Calculated properties

Task: estimate the r2SCAN meta-GGA result for A15 V3Au (space group Pm-3n).
Answer: magnitude of the V spin magnetic moment with spin-orbit coupling 1.14 μ_B

Task: estimate the r2SCAN+rVV10 result for CeOAt (space group P4/nmm).
Answer: magnitude of the Ce spin magnetic moment with spin-orbit coupling 0.92 μ_B

Task: estimate the r2SCAN+U result for EuWF6 (space group C2/m).
Answer: magnitude of the Eu spin magnetic moment with spin-orbit coupling 6.39 μ_B and magnitude of the W spin magnetic moment with spin-orbit coupling 1.14 μ_B

Task: estimate the r2SCAN+rVV10 result for 2H-vanadium(IV) telluride (space group P6_3/mmc).
Answer: magnitude of the V spin magnetic moment with spin-orbit coupling 1.37 μ_B

Q: What does r2SCAN+rVV10 give for LaCrTe3 (space group Pnma)?
A: The magnitude of the Cr spin magnetic moment with spin-orbit coupling is 3.21 μ_B.

Task: estimate the r2SCAN+rVV10 result for Cs3NpCl6 (space group C2/m).
Answer: magnitude of the Np spin magnetic moment with spin-orbit coupling 3.55 μ_B and total spin magnetic moment with spin-orbit coupling 3.88 μB per formula unit

Task: estimate the r2SCAN+U result for CsTl2PuCl6 (space group P2_1/c).
Answer: magnitude of the Pu spin magnetic moment with spin-orbit coupling 4.55 μ_B and total spin magnetic moment with spin-orbit coupling 4.85 μB per formula unit

Q: What does r2SCAN+rVV10 give for NH4OsCl6 (space group P-1)?
A: The magnitude of the Os spin magnetic moment with spin-orbit coupling is 1.54 μ_B.

Q: What does r2SCAN meta-GGA give for CsOsTaO6 (space group Imma)?
A: The magnitude of the Os spin magnetic moment with spin-orbit coupling is 0.79 μ_B and the total spin magnetic moment with spin-orbit coupling is 1.88 μB per formula unit.

Q: What does r2SCAN+rVV10 give for Fr2PaPo3 (space group C2/m)?
A: The magnitude of the Pa spin magnetic moment with spin-orbit coupling is 1.05 μ_B.

Task: estimate the r2SCAN+rVV10 result for Cs2MnAuSe4 (space group Amm2).
Answer: magnitude of the Mn spin magnetic moment with spin-orbit coupling 3.71 μ_B

Task: estimate the r2SCAN+U result for CdFeNpO6 (space group P42nm).
Answer: magnitude of the Fe spin magnetic moment with spin-orbit coupling 3.97 μ_B